Within r2SCAN+U, the (010) surface of MgV4O10·4H2O in P-1 (ending in O over O and H) is found to have a site-projected magnetic moment of the outermost V atoms of 0.65 μ_B.

Within DFT-r2SCAN, a Nb₂RuPtSn₂(001) slab in I-42d (Nb₂Sn₂ termination above RuPt, from the bulk band edges) is found to have an EA of 4.0 eV.

Within DFT-r2SCAN, CuP₂O₆ in C2/c is found to have a shortest P–O bond length of 1.47 angstrom and a shortest Cu–O bond length of 1.92 angstrom.

a CoAuS₂(01-12) slab in R-3m (S termination above CoAu) was studied in DFT-r2SCAN, where its computed surface bandgap Eg equals 0.57 eV.

Sulfur at the fluorine position in Sr₂NF in Fd-3m was studied in r2SCAN with HSE06 band edges (remark: further charges may be stable), where its number of unpaired electrons (q = 0) equals 1 and its number of unpaired electrons (q = -1) equals 0.00.

Interstitial H in NbRhGe in F-43m was studied in DD-RSH-CAM, where its donor level (+/0) above Ev equals 1.06 eV and its donor level (+/0) below Ec equals 0.00 eV.

Within DFT-r2SCAN, a neutral Mo vacancy in β-MoB in Cmcm (Mo-rich) is found to have an E_f (unrelaxed) of 2.39 eV and a change in total magnetic moment of 0.0 μ_B.

Lithium at the zinc position in ordered Cd₀.₂₅Zn₀.₇₅O in Pmn2₁ (4b position, fractional coordinates 0.25, 0.34, 0.5, optimal growth conditions for forming the defect) was studied in r2SCAN with HSE06 band edges, where its midgap formation energy equals 1.04 eV.

Within DFT-r2SCAN, the (110) surface of Sc3SnC in Pm-3m (ending in 2 Sc over ScSnC) is found to have a work function of 3.1 eV.

A germanium-on-silicon antisite in CaGeSiO₅ in C2/c (in the growth environment that most promotes this defect) was studied in r2SCAN with HSE06 band edges, where its formation energy at the VBM for charge state 0 equals 0.23 eV and its formation energy at the VBM for charge state -2 equals 11.92 eV.

a NaAlSi₂O₆ jadeite(11-1) slab (NaO termination above SiO) was studied in DFT-r2SCAN, where its surface energy γ equals 1.4 J/m^2.

Gallium hopping between interstitial positions in ZnSe (zinc-blende, triply positive) was studied in DFT-HSE06 (remark: this method missed its lab check), where its Em (3D) equals 1.98 eV.